Q: What does r2SCAN+rVV10 give for an In2S3 monolayer (α-In2Se3 prototype) (at +4% biaxial strain, uniform polarization reversal at fixed lattice, starting with the fourfold metal below and sixfold above, s is the path length over all atoms) (remark: not checked against measurements)?
A: The height of the middle anion above the metals' mean at s = 2.11 Å is 0.08 Å and the height of the middle anion above the metals' mean at s = 2.4 Å is 0.00 Å.